{"compound": "WC", "space_group": "#187", "system": "indium impurity atoms dissolved, Δμi ≤ 0 and vacancy E_f ≥ 0 as the only bounds on the rich limits, no limits from other compounds", "method": "optB86b-vdW on r²SCAN geometries", "remark": "not checked against measurements", "equilibrium activation energy of diffusion as an interstitial, from its most stable site (W-rich) [eV]": 9.91, "equilibrium activation energy of diffusion as an interstitial, from its most stable site (C-rich) [eV]": 10.40}
{"compound": "hydroxylated bixbyite In2O3(111), with 3.4 bridging OH per nm²", "system": "N atom (in NH2; bonded to 2 H, and to 2 In of the surface) of the adsorbed product of the step OH* + NH3 → NH2* + H2O, coverage 0.56 per nm²", "method": "PBEsol ΔSCF on r²SCAN+rVV10 geometries", "remark": "not checked against measurements; the product may have lower forms", "core-level N 1s binding-energy shift (relative to N bonded to 3 H in gaseous NH3) [eV]": -3.12}
{"compound": "isolated Al adatom on W(211)", "method": "transition-state theory on RPBE with PBEsol's prefactor", "remark": "the same calculation in r2SCAN+rVV10 missed its lab check on barriers; the prefactor is assumed, and may be tenfold off", "rate per path of exchange with a surface atom (25 °C) [s⁻¹]": 2.3e-24, "rate per path of exchange with a surface atom (100 °C) [s⁻¹]": 4.6e-17, "rate per path of exchange with a surface atom (250 °C) [s⁻¹]": 9.4e-09, "rate per path of exchange with a surface atom (400 °C) [s⁻¹]": 0.00038}
{"compound": "zinc-blende BN", "system": "Cr_B defect, charge -2, spin 5/2, about Td symmetry, nucleus: N with 4 B at 1.55 to 1.59 Å, 3.0 Å from the atom with the most spin, mean of 12 alike", "method": "hybrid DFT (HSE06)", "isotropic ¹⁴N hyperfine coupling a [MHz]": 1.66, "axial ¹⁴N hyperfine coupling b (A∥ = a + 2b) [MHz]": 0.22, "quadrupole coupling eQVzz/h of ¹⁴N [MHz]": -0.18, "field-gradient asymmetry η": 0.22, "net spin on the atom (in its Voronoi cell) [electrons]": 0.014, "net s spin on the atom (in its PAW sphere) [electrons]": 0.002}
{"compound": "bare amorphous InGaZnO4", "system": "N atom (in C4H12HfN2; bonded to 2 C and Hf, and to Zn of the surface) of the adsorbed product of the step Hf(NMe2)3* → Hf(NMe2)2* + NMe2* (earlier: Hf(NMe2)4 dissociates at its bond to NMe2), coverage 0.86 per nm²", "method": "HSE06 ΔSCF on r²SCAN+rVV10 geometries", "remark": "its lab check passed, but had no case like this; one small patch, and a learned potential made the glass; the product may have lower forms", "core-level N 1s binding energy (from the vacuum level of the adsorbate-free surface, calibrated to one measured line) [eV]": 404.14}
{"compound": "amorphous oxide of In and Ga in the atomic ratio 3:1", "system": "O atom (bonded to 4 In at 2.09 to 2.34 Å), quenched sample no. 6, free of defects", "method": "LAK on r²SCAN geometries", "remark": "such values missed their lab check; a learned potential made the glass", "quadrupole coupling C_Q of ¹⁷O [MHz]": 2.47}
{"compound": "amorphous oxide of Ga and Zn in the atomic ratio 5:1", "system": "Ga atom (bonded to 5 O; 3.85 Å from the defect) at an O vacancy (charge +2; the missing O was bonded to 3 Ga; nearest metals Ga at 2.3 Å, Ga at 2.3 Å, Ga at 2.9 Å, Ga at 3.0 Å and Zn at 3.3 Å)", "method": "LAK on r²SCAN geometries", "remark": "such values missed their lab check; a learned potential made the glass; includes a lasting rearrangement of the glass; the sign means little, as η is near 1", "quadrupole coupling C_Q of ⁷¹Ga [MHz]": 7.6}
{"compound": "the reaction Al(CH3)3Cl* + NiCl* → Al(CH3)2Cl* + Ni(CH3)Cl* on Al-terminated NiAl(100)", "method": "RPBE//rev-vdW-DF2", "remark": "a bond is so stretched that an adsorbate may be little more than its pieces; the saddle has no imaginary mode on a rigid slab; close to its periodic image, so may depend on the cell's size", "activation barrier from the separately adsorbed reactants [eV]": 0.84}
{"compound": "cubic InP", "space_group": "#216", "system": "O_P-Si_In, charge +1, spin 1/2, about Cs symmetry, nucleus: In with 1 O at 2.27 Å and 3 P at 2.55 to 2.65 Å, 4.02 Å from the atom with the most spin", "method": "hybrid DFT (HSE06)", "remark": "this charge is never the stable one; the isotropic part lacks core polarization", "isotropic ¹¹⁵In hyperfine coupling a [MHz]": 140, "axial ¹¹⁵In hyperfine coupling b (A∥ = a + 2b) [MHz]": 11.6}
{"compound": "4H-SiC", "system": "B_Si-Cl_C, 4H polytype, charge -1, spin 1/2, on the hexagonal site of C and the quasi-cubic site of Si, about C1 symmetry, nucleus: Cl with 2 Si at 2.14 to 2.44 Å and 1 B at 2.31 Å, part of the defect, 2.44 Å from the atom with the most spin", "method": "hybrid DFT (HSE06)", "remark": "the isotropic part lacks core polarization; in a test radical the isotropic part was over 25% off the all-electron value", "isotropic ³⁵Cl hyperfine coupling a [MHz]": 43.1, "axial ³⁵Cl hyperfine coupling b (A∥ = a + 2b) [MHz]": 2.93}
{"compound": "C at N's lattice site in an m-HfO2(010) stack between TiN(001) electrodes, excess O 7.5 nm⁻²", "system": "interface 1, electrode-side interfacial plane, coordination 5 Ti, 9.4×10^13 cm^-2", "method": "DFT (r2SCAN)", "remark": "one site in one model; only its sign was checked against measurements", "shift of the electron barrier (positive if the effective work function rises) [eV]": 0.05}
{"compound": "reaction SiH3CH3* → CH3* + SiH3* on Si-terminated C54-TiSi2(111) precovered with 17.6 Ti per nm²", "system": "1.36 nm² of surface per periodic cell", "method": "RPBE//rev-vdW-DF2", "remark": "the program warned about an electronic state; an adsorbed state may be short-lived; it may split as it lands; the barrier may be far too high, as the path may not begin at the reactant's lowest pose; the path may rise further; only an estimate, as no saddle converged; further bonds break past the saddle", "activation barrier from the adsorbed reactant [eV]": 1.45}
{"compound": "gaseous CoI(CO)3", "system": "name: tricarbonyliodocobalt", "method": "binary-encounter-Bethe (BEB) theory on G0W0 levels//ωB97X-D3(BJ)", "remark": "not checked against measurements; a ground state's spin is unsure", "total electron-impact ionization cross section at 10 eV [Å²]": 0.617, "total electron-impact ionization cross section at 12 eV [Å²]": 1.86, "total electron-impact ionization cross section at 15 eV [Å²]": 3.58, "total electron-impact ionization cross section at 20 eV [Å²]": 6.44, "total electron-impact ionization cross section at 30 eV [Å²]": 11.5, "total electron-impact ionization cross section at 50 eV [Å²]": 16.0}
{"compound": "NbC", "space_group": "#225", "system": "lanthanum diffusion by exchange with a vacancy, Nb sublattice, paired with V_Nb, rich limits at the elemental references or the onset of spontaneous vacancy formation, other compounds not considered", "method": "optB86b-vdW on r²SCAN geometries", "remark": "the same calculation in r2SCAN missed its lab check; may not be converged with the cell's size; an upper bound; diffusion in real samples may be far faster", "activation energy of diffusion with equilibrium vacancies (Nb-rich) [eV]": 7.29, "activation energy of diffusion with equilibrium vacancies (C-rich) [eV]": 7.17}
{"compound": "restructured form of amorphous Al2O3 with OH", "system": "recoil ejection of Al(OH) from the surface, surface-normal impulse toward the vacuum on all of Al(OH), linked to the slab by 3 Al–O bonds, its Al located 1.63 Å below the uppermost atom, 1.11 nm² cell at 0 K", "method": "RPBE on r²SCAN geometries", "remark": "not checked against measurements; a learned potential made the glass", "frozen-atom removal energy (to take neutral Al(OH) far away with every atom frozen) [eV]": 10.05}
{"compound": "antipolar Pbca phase of Hf0.5Zr0.5O2 with Ba substituted on 6.25% of the cation sites and 3.12% of the O sites vacant for charge compensation", "system": "epitaxially strained to the (111) plane of the polar phase at -2% biaxial strain, in its own lowest-energy orientation, single Hf15Zr15Ba2O62 SQS", "method": "DFT (PBEsol)", "remark": "not checked against measurements", "shortest edge of the pseudocubic cell [Å]": 4.978, "middle edge of the pseudocubic cell [Å]": 5.097, "longest edge of the pseudocubic cell [Å]": 5.250}
{"compound": "amorphous oxide of In and Zn in the atomic ratio 1:1", "system": "O atom (neighbours Zn at 2.02 Å (which has 5 O), In at 2.17 Å (5 O), In at 2.18 Å (5 O), Zn at 2.29 Å (4 O); 2.66 Å from the defect) at an O vacancy (charge 0; the missing O was bonded to 2 In and 2 Zn; nearest metals In at 1.7 Å, In at 2.0 Å, Zn at 2.1 Å, Zn at 2.5 Å and In at 3.6 Å), 1 eV smearing, energy calibration from the experimental ZnO peak position", "method": "LAK with a full core hole on r²SCAN geometries", "remark": "such values missed their lab check; a learned potential made the glass", "onset of the O K-edge absorption (where the cross-section reaches 0.25 Mb) [eV]": 531.15, "centroid of the O K-edge absorption (over 528 to 548 eV) [eV]": 538.08, "peak energy of the O K-edge absorption (1st of 2 peaks) [eV]": 532.5, "peak energy of the O K-edge absorption (2nd of 2 peaks) [eV]": 537.3}
{"compound": "CCHCCH(O)CH2CH2CC* → CCCH2CH2CH(C)O* + CHC* on Ir(100)", "method": "r²SCAN+rVV10//rev-vdW-DF2", "remark": "not checked against measurements", "reaction energy (each species adsorbed separately) [eV]": 0.06}
{"compound": "clean monoclinic HfO2(001) slab", "system": "F atom (in ClF; bonded to Cl) of reacted ClF3 (split into ClF (on O) and 2 × F (on Hf)), at a coverage of 0.95/nm²", "method": "PBEsol ΔSCF on r²SCAN+rVV10 geometries", "remark": "its lab check passed, but had no case like this; the surface is metastable, as it has a lower form; other products may be lower; less sure, as electrons probably drifted into a level that the hole pulls down", "core-level F 1s binding energy (from the vacuum level of the adsorbate-free surface, calibrated to one measured line) [eV]": 689.93}
{"compound": "amorphous In-Ga-Zn oxide (In:Ga:Zn = 2:3:1)", "system": "Ga atom (bonded to 5 O; 3.97 Å from the defect) at an O vacancy (charge +2; the missing O was bonded to 4 In; nearest metals In at 2.0 Å, In at 2.3 Å, In at 2.3 Å, In at 2.4 Å and Ga at 3.8 Å)", "method": "DFT (r2SCAN)", "remark": "not checked against measurements; a learned potential made the glass; includes a lasting rearrangement of the glass; without the cell's charged background, about 0.2 eV higher per unit of positive charge; with the core hole its sign may differ", "initial-state Ga 1s binding-energy shift (relative to its element's mean in the defect-free film) [eV]": -0.54, "initial-state Ga 1s binding-energy shift (relative to the same atom without the defect) [eV]": 0.08}
{"compound": "a Si dangling bond (backed by two O and one Si) near the interface of SiO2 on Si(111)", "system": "1.4 Å into the amorphous SiO2 from interface 1, total charge 0, reaction: Si• + HF → Si-F + H", "method": "RPBE", "remark": "one path at one site in one model; not checked against measurements", "reaction energy from separated reactants to separated products [eV]": -0.27}
{"compound": "Ag_4 on clean Si(100)-p(2×2) with buckled dimers", "system": "lowest total energy among the structures sampled, no cluster-surface reaction", "method": "DFT (PBEsol)", "remark": "the same calculation in r2SCAN+rVV10 missed its lab check; may include a change of the surface itself", "binding energy per atom against isolated adatoms (positive if bound) [eV]": 0.19, "energy to detach one atom as an isolated adatom [eV]": 0.62}
{"compound": "splitting of Pt(CO)* into Pt* and CO* on Si-terminated PtSi(011), indexed with b < a < c, precovered by 15.8 Si per square nanometre", "system": "1.58 nm² of surface per periodic cell", "method": "RPBE//rev-vdW-DF2", "remark": "this method puts whole depositions too far uphill; the surface itself rearranges; the search may have missed a lower arrangement of the layer", "reaction energy (each species adsorbed separately) [eV]": 0.98}
{"compound": "clean GaN(10-10)", "system": "surface Ga atom (bonded to 3 N, and to N of the adsorbate; level with the adsorbate-free surface's top heavy atom) beside intact adsorbed SiMe3(NMe2), at a coverage of 1.01/nm²", "method": "r²SCAN on r²SCAN+rVV10 geometries", "remark": "at best metastable, as a reacted form is lower", "Bader charge of Ga (ground state) [e]": 1.61, "Bader charge of Ga (with the core hole, counting its charge) [e]": 1.91}
{"compound": "hexagonal La2O3", "space_group": "#164", "system": "Ge_La-O_i, charge 0, spin 1/2, about C1 symmetry, nucleus: O with 1 Ge at 1.76 Å and 3 La at 2.55 to 3.11 Å, part of the defect, 2.19 Å from the atom with the most spin", "method": "r²SCAN on HSE06 geometries", "remark": "this charge is never the stable one", "quadrupole coupling eQVzz/h of ¹⁷O [MHz]": 6.11, "net spin on the atom (in its Voronoi cell) [electrons]": 0.398}
{"compound": "C2H5 on I/Mo(110) at an I precoverage of 5.3 atoms/nm²", "system": "1.12 nm² of surface per periodic cell", "method": "optB88-vdW//rev-vdW-DF2", "remark": "the same calculation in rev-vdW-DF2 missed its lab check on clean surfaces", "formation energy (against CH4(g) and H2(g)) [eV]": 1.31, "change in adsorption energy from the clean surface (positive if weaker) [eV]": 0.82}
{"compound": "Al2Sc", "space_group": "#227", "system": "suspended (111)-oriented film, 2.4 nm in thickness,, [1-21] transport at 300 K, 21 atomic layers, two Al-terminated surfaces with an as-cut outer Al–Sc interlayer distance of 1.64 Å", "method": "RPBE on rescaled r²SCAN geometries", "remark": "not checked against measurements", "ballistic conductance per width [G₀/nm]": 13.4, "ballistic conductance per cross-sectional area [×10¹⁵ S/m²]": 0.426, "ratio to the bulk's ballistic conductance per area": 0.796, "ratio to the bulk's conductivity (at the same constant relaxation time)": 0.634}
{"compound": "Mo(110)/wz-Al0.67Sc0.33N(0001)/Mo(110) heterostructure under short-circuit conditions", "system": "8 cation planes thick, ordered alloy with zigzag chains of the rarer cation, bcc Mo strained to fit the film, single domain, with Ti in place of the metal of the electrode's first plane at its top interface, polarized toward the top interface", "method": "TASK on r²SCAN+rVV10 geometries", "remark": "the same calculation in HSE06 missed its lab check; an interface reacted", "electron barrier (interface that the polarization points away from) [eV]": 1.39, "electron barrier (interface that the polarization points toward) [eV]": 1.14, "hole barrier (interface that the polarization points away from) [eV]": 2.55, "hole barrier (interface that the polarization points toward) [eV]": 2.80}
{"compound": "amorphous oxide with a metal composition of In:Ga:Zn = 1:4:1", "system": "Zn atom (bonded to 4 O; 2.40 Å from the defect) at interstitial H (charge +1; as a hydroxyl; nearest metals Ga at 2.3 Å, Zn at 2.4 Å, Zn at 2.4 Å, Ga at 2.7 Å and Ga at 3.0 Å)", "method": "DFT (r2SCAN)", "remark": "not checked against measurements; a learned potential made the glass; without the cell's charged background, about 0.2 eV higher per unit of positive charge; with the core hole its sign may differ", "initial-state Zn 1s binding-energy shift (relative to its element's mean in the defect-free film) [eV]": 0.03, "initial-state Zn 1s binding-energy shift (relative to the same atom without the defect) [eV]": -0.20}
{"compound": "complex of one nitrogen vacancy and 2 hydrogen atoms near the interface of Si3N4 on the polar surfaces of GaN", "system": "interface 2 between GaN (N face, (000-1)) and amorphous Si3N4, 1.4 Å into the Si3N4", "method": "hybrid DFT (HSE06)", "remark": "one site in one model", "net spin moment (charge state +1) [μB]": 0.00}
{"compound": "2H-WSe2", "space_group": "P63/mmc", "system": "O on Se's site next to interstitial H, 2H polytype, at the measured lattice, charge 0, C3v symmetry, local vibrational mode: the 3rd highest of 4", "method": "RPBE", "harmonic wavenumber (72-site cell, one k-point) [cm-1]": 418}
{"compound": "RhCl(PF3)2_ads + BH2_ads → Rh(PF3)2_ads + BH2Cl_ads over Rh(100)", "method": "rev-vdW-DF2", "remark": "this method missed its lab check; a bond is so stretched that an adsorbate may be little more than its pieces; only an estimate, as no saddle converged; further bonds break past the saddle; the top lies below the separated reactants or products", "activation barrier from the separately adsorbed reactants [eV]": 0.70}